Computed values

## GaTi₃C₂ (space group P6₃/mmc)
DFT-PBEsol results
weighted surface energy of the Wulff shape: 2.35 J m⁻²
dominant facet family's share of the equilibrium crystal shape (ECS) area: 40 %
flatness of the equilibrium crystal habit: 1
crystal elongation from the Wulff construction: 1.05
Wadell sphericity of the Wulff polyhedron: 0.91
nanoparticle formation energy (size 5 nm): -0.644 eV/atom

## Mo₂Y₂C₃ (space group C2/m)
DFT-PBEsol results
weighted surface energy of the Wulff shape: 1.938 J m⁻²
dominant facet family's share of the equilibrium crystal shape (ECS) area: 51 %
flatness of the equilibrium crystal habit: 1.03
crystal elongation from the Wulff construction: 1.2
Wadell sphericity of the Wulff polyhedron: 0.88
nanoparticle formation energy (size 5 nm): -0.180 eV/atom

## ordered InSb₀.₅As₀.₅ (space group P4̄m2), face: (0 0 1)
DFT-r2SCAN results
weighted surface energy of the Wulff shape: 0.48 J m⁻²
dominant facet family's share of the equilibrium crystal shape (ECS) area: 66 %
flatness of the equilibrium crystal habit: 1.01
crystal elongation from the Wulff construction: 1
Wadell sphericity of the Wulff polyhedron: 0.91
nanoparticle formation energy (size 5 nm): -0.170 eV/atom

## orthorhombic platinum monogermanide
DFT-PBEsol results
weighted surface energy of the Wulff shape: 1.178 J m⁻²
dominant facet family's share of the equilibrium crystal shape (ECS) area: 33 %
flatness of the equilibrium crystal habit: 1.14
crystal elongation from the Wulff construction: 1
Wadell sphericity of the Wulff polyhedron: 0.94
nanoparticle formation energy (size 5 nm): -0.354 eV/atom

## AlInZr (space group I4₁/amd)
DFT-PBEsol results
weighted surface energy of the Wulff shape: 1.407 J m⁻²
flatness of the equilibrium crystal habit: 1.31
crystal elongation from the Wulff construction: 1
Wadell sphericity of the Wulff polyhedron: 0.92
nanoparticle formation energy (size 5 nm): -0.214 eV/atom

## Sc₂Lu₃Te₇ (space group C2/m)
DFT-r2SCAN results
weighted surface energy of the Wulff shape: 0.43 J m⁻²
dominant facet family's share of the equilibrium crystal shape (ECS) area: 37 %
flatness of the equilibrium crystal habit: 1.216
crystal elongation from the Wulff construction: 1.06
Wadell sphericity of the Wulff polyhedron: 0.88
nanoparticle formation energy (size 5 nm): -1.327 eV/atom

## VTi₃C₄ (space group Cmmm)
DFT-PBEsol results
weighted surface energy of the Wulff shape: 1.704 J m⁻²
flatness of the equilibrium crystal habit: 1
crystal elongation from the Wulff construction: 1.05
Wadell sphericity of the Wulff polyhedron: 0.81
nanoparticle formation energy (size 5 nm): -0.666 eV/atom

## α-TiY₂O₅
DFT-PBEsol results
weighted surface energy of the Wulff shape: 0.98 J m⁻²
dominant facet family's share of the equilibrium crystal shape (ECS) area: 52 %
flatness of the equilibrium crystal habit: 1.25
crystal elongation from the Wulff construction: 1.12
Wadell sphericity of the Wulff polyhedron: 0.86
nanoparticle formation energy (size 5 nm): -3.415 eV/atom

## ordered HgTe₀.₈S₀.₂ (space group I4̄), face: (1 3 6)
r2SCAN+rVV10 results
weighted surface energy of the Wulff shape: 0.27 J m⁻²
dominant facet family's share of the equilibrium crystal shape (ECS) area: 59 %
flatness of the equilibrium crystal habit: 1
crystal elongation from the Wulff construction: 1.091
Wadell sphericity of the Wulff polyhedron: 0.92
nanoparticle formation energy (size 5 nm): -0.088 eV/atom

## In₂CuSe₄ (space group Fd3̄m)
r2SCAN+rVV10 results
remark: with most of the surface rearranged
weighted surface energy of the Wulff shape: 0.43 J m⁻²
flatness of the equilibrium crystal habit: 1
crystal elongation from the Wulff construction: 1
Wadell sphericity of the Wulff polyhedron: 0.97
nanoparticle formation energy (size 5 nm): -0.423 eV/atom

## LaCu3Ge (space group Cmcm)
r2SCAN+rVV10 results
weighted surface energy of the Wulff shape: 1.409 J m⁻²
dominant facet family's share of the equilibrium crystal shape (ECS) area: 23 %
flatness of the equilibrium crystal habit: 1.1
crystal elongation from the Wulff construction: 1
Wadell sphericity of the Wulff polyhedron: 0.96
nanoparticle formation energy (size 5 nm): -0.156 eV/atom

## Ga₂La (space group P6/mmm)
DFT-PBEsol results
weighted surface energy of the Wulff shape: 1.06 J m⁻²
flatness of the equilibrium crystal habit: 1.09
crystal elongation from the Wulff construction: 1
Wadell sphericity of the Wulff polyhedron: 0.91
nanoparticle formation energy (size 5 nm): -0.518 eV/atom

## IrTi₃O (space group I4/mcm)
DFT-r2SCAN results
weighted surface energy of the Wulff shape: 2.10 J m⁻²
flatness of the equilibrium crystal habit: 1
crystal elongation from the Wulff construction: 1.09
Wadell sphericity of the Wulff polyhedron: 0.98
nanoparticle formation energy (size 5 nm): -1.378 eV/atom

## SnIn₂ZnSb₄ (space group I4̄)
r2SCAN+rVV10 results
weighted surface energy of the Wulff shape: 0.63 J m⁻²
dominant facet family's share of the equilibrium crystal shape (ECS) area: 40 %
flatness of the equilibrium crystal habit: 1
crystal elongation from the Wulff construction: 1.01
Wadell sphericity of the Wulff polyhedron: 0.96
nanoparticle formation energy (size 5 nm): 0.023 eV/atom

## Zr₂BS (space group P6₃/mmc)
DFT-PBEsol results
weighted surface energy of the Wulff shape: 1.89 J m⁻²
dominant facet family's share of the equilibrium crystal shape (ECS) area: 41 %
flatness of the equilibrium crystal habit: 1.02
crystal elongation from the Wulff construction: 1
Wadell sphericity of the Wulff polyhedron: 0.94
nanoparticle formation energy (size 5 nm): -1.056 eV/atom

## Ta₃YN₆ (space group Ia3̄)
DFT-r2SCAN results
weighted surface energy of the Wulff shape: 1.126 J m⁻²
dominant facet family's share of the equilibrium crystal shape (ECS) area: 100 %
flatness of the equilibrium crystal habit: 1
crystal elongation from the Wulff construction: 1
Wadell sphericity of the Wulff polyhedron: 0.85
nanoparticle formation energy (size 5 nm): -1.269 eV/atom